Computed values

r2SCAN+rVV10 predicts that an AbA-BaB-AcA-stacked MoS2/WS2/WS2 heterotrilayer (bottom layer first) (sites labeled bottom to top, uppercase for anions and lowercase for cations, strained to the same lattice parameter) (remark: not checked against measurements) has an interlayer electron transfer from layer 1 up to layer 2 of -1.00 ×10¹² cm⁻² and an interlayer electron transfer from layer 2 up to layer 3 of 1.73 ×10¹² cm⁻².